crystal	space group	case	functional	result
MgCN2	R-3m	-	DFT-PBE	lowest optical phonon at the zone centre (negative if imaginary) 249.7 cm⁻¹; mean electronic relative permittivity 3.320; long-wavelength refractive index (mean over directions) 1.822; birefringence (extraordinary less ordinary index) 0.544
MoTiB2	I41md	-	SevenNet-0 (machine-learned potential)	lowest optical phonon at the zone centre (negative if imaginary) 117.4 cm⁻¹
AgLiClBr	P3m1	+3% biaxial strain in (10-10), no Poisson relaxation	DFT-PBE	lowest optical phonon at the zone centre (negative if imaginary) 43.97 cm⁻¹
hexagonal close-packed W	-	-	DFT-PBE	lowest optical phonon at the zone centre (negative if imaginary) 29.40 cm⁻¹
Li2SrSnS4	I-42m	at 3 GPa	DFT-PBEsol	lowest optical phonon at the zone centre (negative if imaginary) 98.08 cm⁻¹; mean electronic relative permittivity 5.636; long-wavelength refractive index (mean over directions) 2.374; birefringence (extraordinary less ordinary index) -0.057
Mg2PtHg	P63/mmc	-	PET-OMAD-S (machine-learned potential)	lowest optical phonon at the zone centre (negative if imaginary) -26.50 cm⁻¹
Sb2Se2Te	R-3m	+3% biaxial strain in (0001), no Poisson relaxation	PBE+D3(BJ)	lowest optical phonon at the zone centre (negative if imaginary) 48.99 cm⁻¹
Mn3Zn2Ga	P4/mmm	-	PET-OMat-S (machine-learned potential)	lowest optical phonon at the zone centre (negative if imaginary) 99.66 cm⁻¹
In3Ga2AlSb6	C222	-	DFT-PBEsol	lowest optical phonon at the zone centre (negative if imaginary) 42.04 cm⁻¹
Ta2NbC3	Pmc21	-	MACE-MPA-0 (machine-learned potential)	lowest optical phonon at the zone centre (negative if imaginary) 76.97 cm⁻¹
Sc6Y2CN	Fm-3m	-	DFT-PBE	lowest optical phonon at the zone centre (negative if imaginary) 82.48 cm⁻¹
PdIr3SiGe3	Pm	-	MACE-MPA-0 (machine-learned potential)	lowest optical phonon at the zone centre (negative if imaginary) 73.94 cm⁻¹
ZrN	P63/mmc	-	DFT-PBE	lowest optical phonon at the zone centre (negative if imaginary) 180.1 cm⁻¹
NbZrN2	P4/mmm	same cell size and shape as HfZrN2	PET-OMAD-S (machine-learned potential)	lowest optical phonon at the zone centre (negative if imaginary) -47.23 cm⁻¹
LaCrAsS	P4/nmm	-	PET-OMat-S (machine-learned potential)	lowest optical phonon at the zone centre (negative if imaginary) 38.58 cm⁻¹
GaB2P3	P3m1	-	MACE-MPA-0 (machine-learned potential)	lowest optical phonon at the zone centre (negative if imaginary) 45.88 cm⁻¹